DFT results

1. rhombohedral Cd<sub>3</sub>PbSeTe<sub>3</sub> (space group No. 160): LAK electron effective mass m* 0.17 m0
2. tetragonal Al<sub>3</sub>AgP<sub>2</sub>Se<sub>2</sub> (space group No. 115): HSE06 density 3.762 g/cm³, mean nearest-neighbour (NN) spacing 2.417 Å, lattice constant a 3.899 Å, c 11.87 Å, average P-site bond length (4 nearest neighbors) 2.374 Å
3. cubic OsAc<sub>2</sub>LiSe<sub>6</sub> (space group No. 225): LDA lowest optical phonon frequency at Γ (imaginary shown as negative) -80.53 cm^-1
4. trigonal WSi<sub>2</sub>C<sub>3</sub> (space group No. 156), at 6 GPa: r2SCAN lattice constant a 3.063 Å, c 16.03 Å, density 7.040 g/cm³, mean nearest-neighbour (NN) spacing 1.897 Å, average W-site bond length (4 nearest neighbors) 2.036 Å